Relaxed structures from a DFT study of these cases:
- the reaction Pd(THF)* + THF(g) → Pd(THF)2* at a top Pd atom (originally bonded to 4 Cl) on α-PdCl2(110)
- the reaction Pd(THF)2* + 2 Cl* → Pd vacancy + PdCl2(THF)2(g) at a top Pd atom (originally bonded to 4 Cl) on α-PdCl2(110)
- the reaction Pd* + 2 Cl* → Pd vacancy + PdCl2(g) at a top Pd atom (originally bonded to 4 Cl) on α-PdCl2(110)
- the reaction Pd* + 2 Cl* + 2 THF(g) → Pd vacancy + PdCl2(THF)2(g) at a top Pd atom (originally bonded to 4 Cl) on α-PdCl2(110)
- the vacancy left by removing a top Pd atom (originally bonded to 4 Cl) and 2 Cl on α-PdCl2(110)
- the etch reaction PdCl2(s) + 2 THF(g) → PdCl2(THF)2(g) of bulk PdCl2 (Pnnm)
- a top Pd atom (originally bonded to 4 Cl) carrying 1 THF on α-PdCl2(110)
- a top Pd atom (originally bonded to 4 Cl) carrying 2 THF on α-PdCl2(110)

They can include metastable forms and reference structures, such as a clean host or a free molecule. Learned potentials proposed many of the starting structures, and made any amorphous part.

A slab (C8Cl48H16O2Pd24), relaxed in r2SCAN+rVV10 with the first 20 atoms held:
98
Lattice="13.2985 0 0 6.4494 11.6299 0 0 0 30" pbc="T T F"
Cl 9.604 1.729 6
Cl 7.892 4.637 6
Cl 6.179 7.544 6
Cl 17.766 10.452 6
Cl 6.134 1.641 6.928
Cl 4.422 4.548 6.93
Cl 16.008 7.456 6.928
Cl 14.296 10.364 6.93
Pd 11.44 0.853 7.105
Pd 3.921 2.296 7.088
Pd 9.727 3.76 7.105
Pd 15.507 5.203 7.088
Pd 8.015 6.668 7.105
Pd 13.795 8.111 7.088
Pd 6.303 9.575 7.104
Pd 12.083 11.018 7.088
Cl 3.413 0.039 7.16
Cl 1.701 2.946 7.162
Cl 13.287 5.854 7.16
Cl 11.575 8.761 7.162
Cl 11.598 2.903 8.156
Cl 9.89 5.815 8.152
Cl 8.163 8.712 8.174
Cl 6.466 11.628 8.151
Cl 8.52 1.087 9.494
Cl 6.834 4.02 9.467
Cl 5.083 6.894 9.537
Cl 16.716 9.819 9.467
Cl 3.419 3.95 10.432
Cl 14.998 6.871 10.427
Pd 10.398 0.232 10.546
Cl 5.123 1.042 10.487
Pd 8.684 3.143 10.546
Cl 13.281 9.771 10.491
Pd 2.906 1.701 10.595
Pd 14.503 4.613 10.568
Pd 6.963 6.046 10.579
Pd 12.783 7.513 10.595
Pd 5.253 8.95 10.579
Pd 11.064 10.42 10.618
Cl 13.991 2.36 10.664
Cl 12.284 5.258 10.659
Cl 10.562 8.164 10.749
Cl 8.848 11.073 10.745
Cl 10.53 2.27 11.629
Cl 8.851 5.193 11.615
Cl 18.721 11.015 11.615
Cl 7.079 8.069 11.702
Cl 5.854 3.41 12.93
Cl 15.71 9.259 12.93
Cl 7.505 0.488 13.01
Cl 3.998 6.255 13.058
Pd 1.843 1.134 14.024
Cl 12.931 1.788 13.992
Cl 2.486 3.296 13.956
Cl 11.282 4.598 13.985
Cl 13.982 6.365 13.955
Pd 11.78 6.849 14.023
Cl 4.061 0.421 14.071
Pd 7.657 2.534 14.062
Pd 5.883 5.409 14.084
Pd 17.472 8.313 14.084
Cl 12.229 9.135 14.075
Pd 10.009 9.791 14.127
Pd 15.817 11.259 14.061
Cl 9.52 7.523 14.261
Cl 7.788 10.461 14.257
Cl 7.741 4.559 15.186
Cl 17.63 10.351 15.185
Cl 9.434 1.625 15.263
Cl 5.903 7.376 15.31
Pd 12.533 3.446 15.506
H 13.267 0.463 16.293
H 10.265 5.515 16.282
H 2.051 3.226 16.485
H 13.684 6.033 16.487
H 2.611 0.91 16.692
H 11.922 7.634 16.7
O 13.511 2.404 17.02
O 12.086 4.806 17.018
C 13.238 0.985 17.249
C 10.707 5.242 17.241
C 1.616 2.703 17.337
C 13.016 5.897 17.338
C 2.242 1.353 17.621
C 12.128 7.09 17.626
H 12.237 0.927 17.675
H 10.176 4.389 17.664
H 9.978 7.096 18.078
H 7.673 11.095 18.096
C 1.063 0.541 18.161
H 14.895 3.35 18.219
H 13.577 5.567 18.217
C 10.846 6.441 18.152
H 3.073 1.428 18.322
H 12.587 7.779 18.335
H 0.851 0.807 19.2
H 10.966 6.128 19.193

A slab (C8Cl48H16O2Pd24), relaxed in r2SCAN+rVV10 with the first 20 atoms held:
98
Lattice="13.2985 0 0 6.4494 11.6299 0 0 0 30" pbc="T T F"
Cl 9.604 1.729 6
Cl 7.892 4.637 6
Cl 6.179 7.544 6
Cl 17.766 10.452 6
Cl 6.134 1.641 6.928
Cl 4.422 4.548 6.93
Cl 16.008 7.456 6.928
Cl 14.296 10.364 6.93
Pd 11.44 0.853 7.105
Pd 3.921 2.296 7.088
Pd 9.727 3.76 7.105
Pd 15.507 5.203 7.088
Pd 8.015 6.668 7.105
Pd 13.795 8.111 7.088
Pd 6.303 9.575 7.104
Pd 12.083 11.018 7.088
Cl 3.413 0.039 7.16
Cl 1.701 2.946 7.162
Cl 13.287 5.854 7.16
Cl 11.575 8.761 7.162
Cl 0.018 0 8.15
Cl 9.891 5.815 8.149
Cl 11.596 2.901 8.161
Cl 8.164 8.713 8.172
Cl 8.517 1.084 9.504
Cl 6.84 4.017 9.465
Cl 5.084 6.894 9.539
Cl 16.723 9.824 9.461
Cl 14.995 6.873 10.411
Pd 10.399 0.232 10.55
Cl 5.117 1.05 10.456
Cl 3.415 3.957 10.481
Cl 13.282 9.777 10.491
Pd 2.901 1.706 10.604
Pd 8.685 3.14 10.552
Pd 14.498 4.618 10.591
Cl 12.279 5.264 10.647
Pd 6.967 6.044 10.576
Pd 12.781 7.519 10.584
Pd 5.257 8.953 10.576
Pd 11.063 10.426 10.594
Cl 13.987 2.366 10.739
Cl 10.561 8.172 10.733
Cl 8.845 11.076 10.699
Cl 10.525 2.263 11.649
Cl 8.857 5.192 11.614
Cl 18.728 11.021 11.61
Cl 7.08 8.066 11.697
Cl 5.847 3.423 12.925
Cl 15.721 9.277 12.915
Cl 7.486 0.49 13.019
Cl 3.995 6.265 13.059
Cl 14.015 6.407 13.939
Cl 4.033 0.433 14.017
Pd 1.809 1.125 14.049
Cl 2.431 3.297 14.044
Cl 11.346 4.611 13.98
Pd 11.809 6.866 14.002
Pd 7.641 2.54 14.064
Pd 5.882 5.421 14.082
Pd 17.47 8.324 14.083
Cl 12.238 9.155 14.084
Pd 10.012 9.794 14.065
Cl 7.783 10.437 14.133
Pd 15.807 11.267 14.063
Cl 12.884 1.738 14.188
Cl 9.537 7.523 14.192
Cl 7.747 4.571 15.175
Cl 17.63 10.364 15.18
Cl 9.402 1.623 15.282
Cl 5.901 7.387 15.311
Pd 12.518 3.509 15.593
H 10.252 5.519 16.269
H 1.936 2.36 16.368
H 13.609 6.288 16.462
H 6.916 11.443 16.482
H 11.228 7.658 16.657
H 11.791 1.13 16.918
O 12.11 4.956 17.032
O 13.34 2.475 17.214
C 10.811 5.618 17.196
C 1.488 2.27 17.358
C 13.193 5.875 17.384
C 0.373 0.16 17.511
H 2.55 0.398 17.582
C 12.632 1.251 17.598
C 11.147 7.051 17.561
H 13.945 5.28 17.902
C 1.647 0.882 17.956
H 1.857 3.075 17.995
H 10.298 5.081 17.998
H 6.574 10.936 18.141
C 12.514 6.926 18.236
H 10.386 7.492 18.205
H 13.072 7.862 18.233
H 12.267 1.408 18.618
H 1.702 0.93 19.045
H 12.41 6.58 19.268

A slab (C8Cl48H16O2Pd24), relaxed in r2SCAN+rVV10 with the first 20 atoms held:
98
Lattice="13.2985 0 0 6.4494 11.6299 0 0 0 30" pbc="T T F"
Cl 9.604 1.729 6
Cl 7.892 4.637 6
Cl 6.179 7.544 6
Cl 17.766 10.452 6
Cl 6.134 1.641 6.928
Cl 4.422 4.548 6.93
Cl 16.008 7.456 6.928
Cl 14.296 10.364 6.93
Pd 11.44 0.853 7.105
Pd 3.921 2.296 7.088
Pd 9.727 3.76 7.105
Pd 15.507 5.203 7.088
Pd 8.015 6.668 7.105
Pd 13.795 8.111 7.088
Pd 6.303 9.575 7.104
Pd 12.083 11.018 7.088
Cl 3.413 0.039 7.16
Cl 1.701 2.946 7.162
Cl 13.287 5.854 7.16
Cl 11.575 8.761 7.162
Cl 6.468 11.628 8.15
Cl 11.596 2.902 8.158
Cl 9.89 5.815 8.151
Cl 8.161 8.711 8.176
Cl 8.511 1.086 9.5
Cl 6.829 4.022 9.465
Cl 5.072 6.892 9.546
Cl 16.715 9.822 9.463
Cl 3.42 3.951 10.437
Cl 14.995 6.87 10.425
Pd 10.392 0.234 10.545
Cl 5.125 1.041 10.505
Pd 8.676 3.145 10.547
Cl 13.281 9.767 10.498
Pd 2.908 1.701 10.599
Cl 13.993 2.359 10.648
Pd 14.502 4.612 10.564
Pd 6.956 6.046 10.582
Pd 12.779 7.51 10.593
Pd 5.247 8.951 10.58
Pd 11.065 10.418 10.623
Cl 12.281 5.253 10.658
Cl 10.558 8.163 10.75
Cl 8.85 11.073 10.747
Cl 10.519 2.269 11.633
Cl 8.847 5.196 11.614
Cl 18.72 11.019 11.609
Cl 7.065 8.066 11.712
Cl 5.863 3.421 12.94
Cl 15.719 9.265 12.941
Cl 7.5 0.488 13.032
Cl 3.988 6.26 13.088
Cl 12.946 1.818 13.93
Cl 13.93 6.32 13.883
Pd 1.851 1.139 14.02
Cl 2.525 3.293 13.993
Cl 11.204 4.585 14.037
Pd 11.731 6.829 14.016
Cl 4.062 0.41 14.106
Pd 7.654 2.536 14.082
Pd 5.876 5.412 14.11
Pd 17.473 8.321 14.107
Cl 12.208 9.11 14.073
Pd 9.992 9.785 14.135
Pd 15.82 11.265 14.077
Cl 7.775 10.471 14.243
Cl 9.486 7.522 14.284
Cl 7.736 4.561 15.209
Cl 17.649 10.372 15.186
Cl 9.427 1.625 15.286
Cl 5.89 7.374 15.346
Pd 12.644 3.505 15.432
H 10.298 5.253 16.424
H 13.648 6.225 16.374
H 13.199 0.583 16.527
H 3.368 1.863 16.731
O 13.955 2.481 16.661
H 15.43 3.892 16.741
H 11.692 7.584 16.666
O 12.252 4.817 17.014
H 8.582 11.554 16.988
C 13.7 1.195 17.275
C 10.847 5.073 17.349
C 13.05 6.028 17.264
C 1.745 3.099 17.379
C 2.705 1.942 17.593
C 12.033 7.103 17.586
C 1.79 0.694 17.679
H 10.473 4.171 17.831
H 13.04 1.349 18.135
H 13.694 5.797 18.117
C 10.891 6.308 18.221
H 9.941 6.842 18.198
H 12.447 7.867 18.243
H 14.654 3.506 18.32
H 3.31 2.081 18.488
H 1.767 0.27 18.682
H 11.125 6.049 19.257

A slab (C8Cl48H16O2Pd24), relaxed in r2SCAN+rVV10 with the first 20 atoms held:
98
Lattice="13.2985 0 0 6.4494 11.6299 0 0 0 30" pbc="T T F"
Cl 9.604 1.729 6
Cl 7.892 4.637 6
Cl 6.179 7.544 6
Cl 17.766 10.452 6
Cl 6.134 1.641 6.928
Cl 4.422 4.548 6.93
Cl 16.008 7.456 6.928
Cl 14.296 10.364 6.93
Pd 11.44 0.853 7.105
Pd 3.921 2.296 7.088
Pd 9.727 3.76 7.105
Pd 15.507 5.203 7.088
Pd 8.015 6.668 7.105
Pd 13.795 8.111 7.088
Pd 6.303 9.575 7.104
Pd 12.083 11.018 7.088
Cl 3.413 0.039 7.16
Cl 1.701 2.946 7.162
Cl 13.287 5.854 7.16
Cl 11.575 8.761 7.162
Cl 11.59 2.901 8.167
Cl 9.886 5.811 8.161
Cl 8.173 8.719 8.161
Cl 6.454 11.619 8.168
Cl 8.551 1.108 9.521
Cl 6.854 4.032 9.49
Cl 5.144 6.927 9.487
Cl 16.701 9.837 9.522
Cl 3.37 3.932 10.314
Cl 13.236 9.745 10.401
Cl 5.087 1.027 10.485
Cl 14.958 6.846 10.476
Pd 10.395 0.24 10.621
Pd 2.868 1.686 10.585
Cl 13.95 2.334 10.625
Pd 8.694 3.153 10.596
Pd 14.46 4.584 10.567
Pd 6.991 6.067 10.584
Pd 12.74 7.491 10.597
Pd 5.263 8.967 10.591
Pd 11.026 10.405 10.611
Cl 10.524 8.147 10.736
Cl 12.251 5.239 10.806
Cl 8.822 11.066 10.832
Cl 10.522 2.282 11.713
Cl 8.845 5.199 11.679
Cl 7.121 8.107 11.677
Cl 18.68 10.979 11.718
Cl 7.406 0.453 12.914
Cl 5.754 3.403 12.852
Cl 4.038 6.303 12.853
Cl 15.564 9.168 12.924
Cl 2.376 3.345 13.746
Pd 5.869 5.426 13.947
Pd 7.535 2.494 13.983
Cl 13.831 6.229 14.017
Pd 17.419 8.311 13.993
Cl 12.179 9.225 13.977
Pd 15.673 11.192 14.02
Pd 1.8 1.176 14.075
Cl 12.904 1.727 14.064
Pd 11.645 6.983 14.124
Cl 4.053 0.512 14.188
Pd 9.963 9.902 14.207
Cl 9.442 7.638 14.325
Cl 11.18 4.739 14.46
Cl 7.769 10.544 14.479
Cl 7.647 4.513 15.132
Cl 5.934 7.423 15.136
Cl 9.265 1.554 15.201
Cl 17.446 10.284 15.21
H 16.064 5.671 15.259
Pd 13.161 4.713 15.602
H 4.28 3.983 15.838
H 11.586 2.049 16.242
C 16.121 5.481 16.327
H 1.964 2.704 16.482
C 3.986 4.582 16.704
O 14.908 4.744 16.735
H 16.094 6.423 16.879
H 4.848 5.157 17.041
C 11.975 2.299 17.226
O 12.322 3.725 17.236
C 1.999 3.446 17.286
H 9.48 3.429 17.338
H 10.961 5.302 17.257
H 12.901 1.748 17.386
C 3.405 3.674 17.787
H 3.951 2.736 17.885
C 11.262 4.487 17.912
H 14.572 3.214 18.062
H 10.313 1.289 18.163
C 10.164 3.479 18.187
C 10.939 2.167 18.319
H 3.389 4.177 18.757
H 11.711 4.888 18.824
H 9.593 3.734 19.079
H 11.413 2.093 19.301

A molecule (C8Cl2H16O2Pd), relaxed in r2SCAN+rVV10:
29
C8Cl2H16O2Pd
Pd 0.018 0.091 0.147
Cl -0.3 2.02 -1.052
Cl 0.326 -1.888 1.267
O 2.013 0.22 -0.177
C 2.917 0.208 0.982
C 4.014 -0.774 0.613
C 4.006 -0.74 -0.917
C 2.524 -0.671 -1.212
H 3.274 1.234 1.085
H 2.34 -0.089 1.853
H 4.974 -0.492 1.043
H 3.749 -1.772 0.967
H 4.513 0.152 -1.291
H 4.468 -1.619 -1.364
H 2.251 -0.216 -2.162
H 2.04 -1.644 -1.097
O -1.978 -0.042 0.465
C -2.661 1.077 1.126
C -3.906 1.324 0.291
C -4.16 -0.039 -0.358
C -2.753 -0.485 -0.688
H -2.882 0.73 2.136
H -1.977 1.922 1.148
H -4.74 1.671 0.899
H -3.693 2.07 -0.476
H -4.624 -0.728 0.35
H -4.785 0.024 -1.247
H -2.602 -1.561 -0.757
H -2.364 0.017 -1.577

A molecule (C8Cl2H16O2Pd), relaxed in r2SCAN+rVV10:
29
C8Cl2H16O2Pd
Pd -1.15 -0.075 -0.876
Cl -1.381 -0.197 -3.103
Cl -3.362 -0.105 -0.507
O -0.831 0.056 1.198
C -1.425 1.203 1.893
C -2.224 0.611 3.038
C -1.468 -0.685 3.334
C -1.135 -1.165 1.937
H -0.59 1.818 2.236
H -2.032 1.749 1.174
H -2.274 1.284 3.893
H -3.237 0.387 2.701
H -0.558 -0.484 3.903
H -2.067 -1.413 3.881
H -0.253 -1.8 1.864
H -1.992 -1.646 1.461
O 0.938 -0.052 -1.118
C 1.541 -1.197 -1.809
C 2.388 -0.599 -2.915
C 2.765 0.769 -2.343
C 1.47 1.185 -1.68
H 2.137 -1.725 -1.06
H 0.734 -1.83 -2.171
H 3.252 -1.219 -3.15
H 1.783 -0.475 -3.815
H 3.566 0.675 -1.605
H 3.077 1.48 -3.107
H 1.578 1.882 -0.85
H 0.749 1.566 -2.406

A molecule (C8Cl2H16O2Pd, net moment 2 μB), relaxed in r2SCAN+rVV10:
29
C8Cl2H16O2Pd
Pd -0.368 0.185 -1.187
Cl -1.756 -1.669 -1.495
Cl 0.779 2.165 -1.663
O -1.123 0.6 0.852
C -0.416 1.686 1.519
C -1.177 2.974 1.179
C -2.425 2.487 0.416
C -2.509 1.022 0.794
H 0.608 1.663 1.156
H -0.441 1.459 2.589
H -1.452 3.506 2.09
H -0.571 3.631 0.558
H -3.328 3.036 0.683
H -2.269 2.584 -0.661
H -2.933 0.88 1.795
H -3.01 0.368 0.084
O 1.344 -0.72 -0.114
C 1.031 -2.013 0.482
C 1.365 -3.071 -0.578
C 2.029 -2.272 -1.717
C 2.431 -0.977 -1.039
H -0.017 -1.982 0.766
H 1.66 -2.103 1.372
H 2.045 -3.818 -0.169
H 0.463 -3.571 -0.926
H 2.88 -2.788 -2.159
H 1.303 -2.067 -2.506
H 3.343 -1.092 -0.442
H 2.515 -0.102 -1.68

A molecule (C8Cl2H16O2Pd, net moment 2 μB), relaxed in r2SCAN+rVV10:
29
C8Cl2H16O2Pd
Pd 0.8 -2.013 0.778
Cl 2.414 -2.535 -0.829
Cl -0.776 -2.264 2.493
O 1.871 -0.267 1.609
C 2.283 0.704 0.612
C 1.176 1.767 0.572
C 0.326 1.476 1.829
C 1.185 0.51 2.623
H 2.45 0.155 -0.311
H 3.233 1.122 0.958
H 1.608 2.767 0.597
H 0.575 1.681 -0.332
H 0.088 2.375 2.397
H -0.608 0.984 1.557
H 1.959 1.027 3.201
H 0.637 -0.187 3.25
O -0.49 -0.804 -0.557
C -0.218 -0.825 -1.983
C -1.39 -0.062 -2.598
C -2.508 -0.15 -1.53
C -1.918 -1.041 -0.447
H 0.761 -0.377 -2.129
H -0.175 -1.866 -2.313
H -1.122 0.976 -2.791
H -1.686 -0.511 -3.545
H -2.73 0.837 -1.127
H -3.434 -0.567 -1.924
H -2.203 -0.806 0.574
H -2.109 -2.103 -0.634
